## the gas-phase addition MoOF4 + NH3 → Mo(NH2)(OH)F4
PBE0-D3(BJ)//ωB97X-D3(BJ) (ωB97X-V for some structures) results
remark: not checked against measurements
enthalpy barrier at 298 K with respect to the free reactants on the singlet potential energy surface: 134.0 kJ mol⁻¹

## gas-phase proton-transfer reaction SnCl4 + N2H4 → Sn(NH2NH)Cl3 + HCl
PBE0-D3(BJ)//ωB97X-D3(BJ) results
remark: the same calculation in ωB97M-V missed its lab check on activation energies; the saddle lies below the separated products
enthalpy barrier at 298 K with respect to the free reactants on the singlet potential energy surface: 40.6 kJ mol⁻¹

## gas-phase reaction SbH2(iBu) → SbH + isobutane
PBE0-D3(BJ) results
remark: not checked against measurements; the products need a change of spin
ΔH‡ (298 K), one step: 171.7 kJ mol⁻¹
Δ‡S (one step, 298 K, 1 bar): 0 J/(mol K)

## gas-phase reaction Ti(MeCp)(OiPr)3 → Ti(MeCp)H(OiPr)2 + Me2CO
ωB97M(2)//PBE0-D3(BJ) results
remark: not checked against measurements
ΔH‡ (298 K), one step: 207.3 kJ mol⁻¹

## gas-phase reaction GaMe2(NHEt) → GaHMe2 + HN=CHMe
ωB97M-V//PBE0-D3(BJ) results
remark: not checked against measurements
ΔH‡ (298 K), one step: 148.2 kJ mol⁻¹
ΔG^‡ for one step at 298 K, 1 bar: 153 kJ mol⁻¹
ΔG^‡ for one step at 500 K, 1 bar: 155 kJ mol⁻¹
ΔG^‡ for one step at 700 K, 1 bar: 156 kJ mol⁻¹

## the gas-phase reaction Al(CH3CH(CH3)O)Cl2 → AlHCl2 + CH3C(CH3)O
r²SCAN+rVV10//PBE0-D3(BJ) results
remark: the same calculation in ωB97M-V missed its lab check on main-group barriers; the saddle lies below the separated products
enthalpy of activation at 298 K for a single step: 102.2 kJ mol⁻¹

## gas-phase reaction SiF2(CH3)2 → SiF(CH2)(CH3) + HF
r²SCAN+rVV10//PBE0-D3(BJ) results
remark: the same calculation in ωB97M-V missed its lab check on main-group barriers; the saddle lies below the separated products
enthalpy of activation at 298 K for a single step: 363.2 kJ mol⁻¹

## the gas-phase reaction InF3 + H2S → InF2(SH) + HF
r²SCAN-D4//PBE0-D3(BJ) results
remark: not checked against measurements; the saddle lies below the separated products; the reactants first form a complex; the barrier from the reactants' complex may be much higher
single-step enthalpy of the transition state relative to separated reactants at 298 K: -71.5 kJ mol⁻¹

## gas-phase reaction C6H5NH2 + cyclo[NHSiH2NHSiH2] → C6H5NHSiH2NHSiH2NH2, second reactant: a molecular model of a silazane ring of two Si; surface modeled: silicon nitride
PBE0-D3(BJ)//ωB97X-D3(BJ) results
remark: not checked against measurements; a structure keeps a stray imaginary mode
enthalpy barrier at 298 K with respect to the free reactants on the singlet potential energy surface: 53.1 kJ mol⁻¹

## the gas-phase addition MoO2Cl2 + NH3 → MoO(NH2)(OH)Cl2
CCSD(T)//ωB97X-D3(BJ) results
remark: not checked against measurements; its basis overbinds saddles with such heavy atoms, so the barrier is probably too low
enthalpy barrier at 298 K with respect to the free reactants on the singlet potential energy surface: 104.6 kJ mol⁻¹

## gas-phase reaction CH3NC(CH3)NCH2 → CH3NCCH2 + CH2NH
optB88-vdW//PBE0-D3(BJ) results
remark: the same calculation in ωB97M-V missed its lab check on main-group barriers
enthalpy of activation at 298 K for a single step: 260.9 kJ mol⁻¹

## gas-phase ligand exchange MoH2Cp2 + SiH2I2 → MoHCp2I + SiH3I
PW6B95-D3(BJ)//ωB97X-D3(BJ) results
remark: not checked against measurements; part of the path wasn't followed, so the barrier may be higher
enthalpy barrier at 298 K with respect to the free reactants on the singlet potential energy surface: 76.7 kJ mol⁻¹

## gas-phase reaction Ta(NEt2)5 + HF → TaF(NEt2)4 + HNEt2
ωB97M-V//PBE0-D3(BJ) results
remark: not checked against measurements; the barrier from the reactants' complex may be much higher
single-step enthalpy of the transition state relative to separated reactants at 298 K: 2.2 kJ mol⁻¹
GTS − ΣG(separated reactants) at 298 K and 1 bar, one step: 49 kJ mol⁻¹
GTS − ΣG(separated reactants) at 500 K and 1 bar, one step: 80 kJ mol⁻¹
GTS − ΣG(separated reactants) at 700 K and 1 bar, one step: 112 kJ mol⁻¹

## the gas-phase reaction Ti(OiPr)4 + HF → TiF(OiPr)3 + iPrOH
PBE0-D3(BJ) results
remark: not checked against measurements; the reactants first form a complex; the barrier from the reactants' complex may be much higher
single-step enthalpy of the transition state relative to separated reactants at 298 K: -24.9 kJ mol⁻¹
entropy of activation at 298 K and 1 bar (elementary step, from separated reactants): -155 J/(mol K)

## the gas-phase reaction AlMe2Cl + H2O → AlMe2(OH) + HCl
r²SCAN-D4//ωB97M-V results
remark: not checked against measurements; the saddle lies below the separated products; the reactants first form a complex; the barrier from the reactants' complex may be much higher
single-step enthalpy of the transition state relative to separated reactants at 298 K: -11.0 kJ mol⁻¹

## ZnCl2 + SiCl3 → ZnCl + SiCl4 (abstraction, gas phase)
r²SCAN-D4//ωB97X-D3(BJ) results
remark: the same calculation in ωB97M-V missed its lab check on activation energies
298 K activation enthalpy for the doublet channel measured from the separated-reactant asymptote: 6.7 kJ mol⁻¹

## the gas-phase silylation TiI4 + Si2H6 → Ti(SiH3)I3 + SiH3I
ωB97M-V//ωB97X-D3(BJ) results
remark: not checked against measurements
enthalpy barrier at 298 K with respect to the free reactants on the singlet potential energy surface: 149.1 kJ mol⁻¹

## gas-phase reaction Al(N(CH3)2)2Br → AlH(N(CH3)2)Br + CH3NCH2
CCSD(T)//PBE0-D3(BJ) results
remark: the same calculation in ωB97M-V missed its lab check on main-group barriers
enthalpy of activation at 298 K for a single step: 179.2 kJ mol⁻¹

## GeCl2 + SiH3 → GeCl + SiH3Cl (abstraction, gas phase)
ωB97M-V//ωB97X-D3(BJ) results
remark: this method missed its lab check on activation energies
298 K activation enthalpy for the doublet channel measured from the separated-reactant asymptote: -39.1 kJ mol⁻¹

## gas-phase reaction Ge(acac)2 + H2O → Ge(OH)(acac) + Hacac, acac: acetylacetonato
CCSD(T)//ωB97M-V results
remark: not checked against measurements; the barrier from the reactants' complex may be much higher
single-step enthalpy of the transition state relative to separated reactants at 298 K: 38.5 kJ mol⁻¹

## gas-phase reaction Ti(OMe)3(OiPr) → Ti(OH)(OMe)3 + propene
ωB97M(2)//PBE0-D3(BJ) results
remark: not checked against measurements
ΔH‡ (298 K), one step: 242.4 kJ mol⁻¹

## gas-phase reaction HfCp2(NMe2)2 → HfCp2H(NMe2) + MeN=CH2
CCSD(T)//PBE0-D3(BJ) results
remark: not checked against measurements
ΔH‡ (298 K), one step: 217.4 kJ mol⁻¹

## the gas-phase reaction MoO2HF → MoO2 + HF
CCSD(T)//ωB97M-V results
remark: not checked against measurements; the saddle lies below the separated products; a large T1 diagnostic; the products need a change of spin
ΔH‡ (298 K), one step: 272.4 kJ mol⁻¹

## the gas-phase abstraction IrH(CO)4 + H → Ir(CO)4 + H2
PW6B95-D3(BJ)//ωB97X-D3(BJ) results
remark: the same calculation in ωB97M-V missed its lab check on activation energies; strong spin-orbit coupling is left out
298 K activation enthalpy for the doublet channel measured from the separated-reactant asymptote: -1.8 kJ mol⁻¹

## gas-phase reaction Se(NiPr2)2 → Se(NHiPr)(NiPr2) + propene
ωB97M(2)//PBE0-D3(BJ) results
remark: not checked against measurements
ΔH‡ (298 K), one step: 267.1 kJ mol⁻¹

## the gas-phase ligand exchange Ga(CH3)3 + SiCl4 → Ga(CH3)2Cl + SiCl3CH3
CCSD(T)//ωB97X-D3(BJ) results
remark: not checked against measurements; its basis overbinds saddles with such heavy atoms, so the barrier is probably too low
enthalpy barrier at 298 K with respect to the free reactants on the singlet potential energy surface: 107.2 kJ mol⁻¹

## gas-phase reaction Ba(NEt2)2 → BaH(NEt2) + EtN=CHMe
r²SCAN-D4//PBE0-D3(BJ) results
remark: not checked against measurements; the saddle lies below the separated products
ΔH‡ (298 K), one step: 88.5 kJ mol⁻¹

## vapor-phase conversion of PtCl2(CO)2 and AlI3 into PtClI(CO)2 and AlClI2 by exchange of ligands
ωB97M-V//ωB97X-D3(BJ) results
remark: not checked against measurements; the saddle lies below the separated products
enthalpy barrier at 298 K with respect to the free reactants on the singlet potential energy surface: -68.9 kJ mol⁻¹

## gas-phase reaction of CuI with H2 giving the oxidative-addition product CuH2I
r²SCAN-D4//ωB97X-D3(BJ) results
remark: the same calculation in ωB97M-V missed its lab check on activation energies
298 K activation enthalpy for the triplet channel measured from the separated-reactant asymptote: 243.0 kJ mol⁻¹

## the gas-phase reaction W(CH3)6 → W(CH2)(CH3)4 + CH4
CCSD(T)//PBE0-D3(BJ) results
remark: the same calculation in ωB97M-V missed its lab check on main-group barriers
enthalpy of activation at 298 K for a single step: 130.3 kJ mol⁻¹

## gas-phase reaction SiCl3OCH(CH3)2 → CH3CHCH2 + SiCl3OH
RPBE//PBE0-D3(BJ) results
remark: the same calculation in ωB97M-V missed its lab check on main-group barriers
enthalpy of activation at 298 K for a single step: 183.9 kJ mol⁻¹

## gas-phase reaction vtms → Si(CH2)(CH3)2 + C2H4, vtms: vinyltrimethylsilane, SiC5H12
ωB97M-V//PBE0-D3(BJ) results
remark: this method missed its lab check on main-group barriers
enthalpy of activation at 298 K for a single step: 356.5 kJ mol⁻¹